Computed values

An ordered monolayer of the phosphonic acid C18H39O3P (R-PO(OH)2 → RPO3H* + ½ H2, R = octadecyl) on pristine (111) facet of Cu (5.21 molecules/nm², 2 per cell) was studied in rev-vdW-DF2 (remark: this kind of calculation missed its lab check; such tilts were far too large), where its mean tilt of the tails from the surface normal equals 30 degrees.

Within rev-vdW-DF2, an ordered monolayer of the carboxylic acid C7H6O2 (R-COOH → RCOO* + H*, R = phenyl, H* on a surface anion) on bare anatase TiO2(101) (5.17 molecules per nm², 2 per cell) (remark: this kind of calculation missed its lab check; such tilts were far too large; protons moved, so the layer isn't quite the equation's product) is found to have a mean tilt of the tails from the surface normal of 15 degrees.

Within rev-vdW-DF2, an ordered monolayer of the thiol C11H24OS (R-SH → RS* + H*, R = 11-hydroxyundecyl, H* on a surface anion) on bare α-Al2O3(0001) (3.41 molecules per nm², 2 per cell) (remark: this kind of calculation missed its lab check; such tilts were far too large) is found to have a mean tilt of the tails from the surface normal of 54 degrees.

An ordered monolayer of the sulfonic acid C12H26O3S (R-SO3H → RSO3* + H*, R = dodecyl, H* on a surface anion) on bare (001) surface of the monoclinic polymorph of HfO2 (2.53 molecules/nm², 2 per cell) was studied in rev-vdW-DF2 (remark: this kind of calculation missed its lab check; such tilts were far too large; includes a rearrangement of the surface), where its mean tilt of the tails from the surface normal equals 63 degrees.

An ordered monolayer of the alkene C6H12 (Si-H* + R-CH=CH2 → Si-CH2CH2R*, R = butyl) on Si(111) surface whose outermost atoms are each bonded to one terminal H (3.91 molecules/nm², 2 per cell) was studied in rev-vdW-DF2 (remark: this kind of calculation missed its lab check; such tilts were far too large), where its mean tilt of the tails from the surface normal equals 38.5 degrees.